Computed values

## amorphous InGaZnO4 of low density (5.53 g/cm³), O atom (bonded to 3 In and 1 Zn; 3.14 Å from the defect) at an O vacancy holding one H (charge +1; as H on metal; the missing O was bonded to 1 In and 2 Zn; nearest metals Zn at 1.5 Å, Zn at 1.6 Å, In at 2.5 Å, Ga at 2.9 Å and Zn at 3.4 Å)
r2SCAN results
remark: not checked against measurements; a learned potential made the glass; without the cell's charged background, about 0.2 eV higher per unit of positive charge; with the core hole its sign may differ
O 1s binding energy shift in the initial-state approximation, relative to the O mean in the pristine film: 0.40 eV
O 1s binding energy shift without final-state effects, relative to the same atom in the absence of the defect: 0.16 eV